Computed values

Task: estimate the SevenNet-l3i5 (machine-learned potential) result for Si2SO3 [Cc] (ordered P1 structure with 54% unlike-atom pairs).
Answer: energy measured from that of the C2 ordering with an unlike-pair fraction of 54% -2.911 meV/atom